At the r2SCAN meta-GGA level, an excess boron atom in a-WN (average over simulation cells, zero-point energy not included) (remark: not checked against measurements; a most stable site has a host atom moved to another place, and a lower one may have been missed; one hop may have a higher saddle; an unconverged hop may be higher; for H in metallic glasses such barriers are mostly above the measured ones; a learned potential made the glass) shows an Ea,diff of 3.28 eV.
According to RPBE on rescaled r²SCAN geometries, an extra Cl atom in amorphous Ta4N5 (mean over cells, without zero-point energy) (remark: not checked against measurements; a most stable site has a host atom moved to another place, and a lower one may have been missed; an unconverged hop may be higher; leaves out a cell with no converged saddle; for H in metallic glasses such barriers are mostly above the measured ones; a learned potential made the glass) has an Ea,diff of 3.72 eV.